We ran ωB97X-D3(BJ) on the transition state of the gas-phase ligand exchange Cu(dmap)2 + SiH2Cl2 → CuH(dmap) + SiHCl2OCH(CH2N(CH3)2)(CH3) (doublet path, step 1 of 2; dmap: 1-dimethylamino-2-propoxide) and found that its Nα − Nβ on the first reactant fragment is 0.91.